Computed values

* C8H12N4 (P-1), +1.2% strain applied along the [001] axis: r2SCAN+D3(BJ) electron effective mass m* 3.85 mₑ
* IrMgCsCl6 (P312): HSE (remark: doubtful) electron effective mass m* 4.37 mₑ